Q: What does RPBE ΔSCF on r2SCAN+rVV10 geometries give for a surface Cu atom (bonded to 9 Cu, and to Si of the adsorbate; level with the adsorbate-free surface's top heavy atom) beside reacted SiH2Br2 (split into BrH2Si (on Cu) and Br (on Cu)) on uncovered (111) face of copper (areal coverage of 1.14 per square nanometer) (remark: its lab check passed, but had no case like this; other products may be lower)?
A: The Cu 2p3/2 core-level binding energy relative to E_F (calibrated against one experimental peak) is 933.07 eV and the copper 2p3/2 core-electron binding energy shift (ΔCEBE) from the same level in the substrate is 0.26 eV.